DFT results

[DFT-r2SCAN] Ga2PSb (C2): computed band gap = 0.49 eV
[DFT-PBE] TiHfN2 (P4/mmm), (110) slab, 8.8 Å slab (remark: doubtful: it includes the strain energy of another functional's geometry): surface energy = 1.39 J/m²
[DFT-PBEsol] HgCd3STe3 (P3m1): elastic constant C33 = 73.25 GPa, elastic constant C44 = 11.60 GPa, Poisson's ratio (Hill average) = 0.361
[DFT (LDA)] LiMgPdSn-type CoFeRuSi: bulk modulus = 269 GPa